DFT results

SnF₄(001) facet, ligand transfer F* + Hhfac → hfac* + HF, which hands hfac to a top Sn atom (originally bonded to 6 F), 1.65 nm² cell / r2SCAN+rVV10 / length of the newly formed O-Sn bond in the product 2.10 Å